Simulation summary

Crystal & Symmetry & Case & Method & Formation energy [eV] \\
\hline
barium aluminum tantalate (Ba2AlTaO6) & #225 & neutral Al vacancy (VAl), 40-atom supercell, elemental reference states & PBEsol & 12.23 \\